compound	symmetry	method	energy separation between the spin-up and spin-down valence band maxima [eV]	onset of opposite-spin states above the bottom of the conduction band [eV]
BaPuCl4	C2/c	r2SCAN+U	3.90	0.80
copper manganese oxide (Cu3Mn3O8)	P4_32_12	r2SCAN+U	0.39	1.29
C15H16ClCuN3O2	P-1	r2SCAN+rVV10	0.20	0.28
C8H18Cu3N12O6S2	P-1	r2SCAN+rVV10	0.17	2.61
WO(PO4)	Pna2_1	r2SCAN+U	2.05	0.60
magnesium manganese chromium oxide (MgMn4Cr2O12)	C2	r2SCAN+U+rVV10	1.13	0.86
europium osmium hydride (Eu2OsH6)	Fm-3m	r2SCAN	2.38	0.13
copper neptunium fluoride (CuNpF6)	P-1	r2SCAN+U	0.97	1.67
cesium manganese bromide (Cs3MnBr7)	P4/mbm	r2SCAN+U+rVV10	0.02	2.26
Rb4Ac3NpTe8	R-3m	r2SCAN+rVV10	0.63	0.14
Ce4Si3S12	R3c	r2SCAN	1.08	0.59
uranium tin selenide (USn2Se4)	Pbam	r2SCAN+rVV10	0.34	0.48
calcium magnesium titanium oxide (CaMg30TiO32)	P4/mmm	r2SCAN+U	4.30	0.04
RbKUBr6	P-31c	r2SCAN+U	0.81	0.99
C28H22Cl2CuN6O2S2	P-1	r2SCAN+rVV10	0.53	0.99
NaFeAmWO6	P2_1	r2SCAN+U	1.21	1.45
C16H12CoN2O6	P21/c	r2SCAN+rVV10	0.65	0.24
copper magnesium manganese oxide (CuMg30MnO32)	P4/mmm	r2SCAN+U	0.66	3.15
Cu2V3(P5TeO20)(PO4)	P1	r2SCAN+U	1.31	1.54
cesium thallium uranium chloride (CsTlUCl6)	P-31c	r2SCAN+U	1.11	0.92
rubidium lead neptunium bromide (Rb2PbNpBr8)	P2/m	r2SCAN+U	0.04	0.79
C30H30CoF6N6O2	P-1	r2SCAN+rVV10	0.33	0.53
CaMn2O(PO4)2	Pnma	r2SCAN+U	1.29	2.54
LiMnPaO5	C2/c	r2SCAN+U	0.32	0.59